Computed values

With CHGNet 0.3.0 (machine-learned potential), we obtain for K2Cd2STeSe (Cm) (+0.75% biaxial strain in the (001) plane) a strain energy Es of 0.171 meV per atom and a ⟨σ∥⟩ (tension positive) of 0.113 GPa.
Calculations on antiperovskite Cu4N (Pm-3m) with GGA-PBEsol yield a density of states within about 0.2 eV of the Fermi energy of 0.345 states/eV per atom, a Hill shear modulus of 56.15 GPa, a VRH-averaged elastic modulus E of 151.3 GPa, an elastic tensor component C11 of 281.1 GPa, an elastic tensor component C12 of 107.1 GPa and an elastic tensor component C44 of 41.58 GPa.
With GGA-PBEsol, we obtain for LaMnPtGe2 (I-4m2) (-1% biaxial strain in the (001) plane) a magnetization M of 0.00 μB per atom.
Calculations on Ti2ScAsO6 (R3) with SevenNet-l3i5 (machine-learned potential) yield an elastic tensor component C44 of 35.03 GPa, a ν (Hill average) of 0.327, a vL (polycrystal) of 5.906 km s⁻¹, a transverse acoustic velocity vT in polycrystalline form of 2.993 km s⁻¹ and a θD from elastic constants of 432.9 K.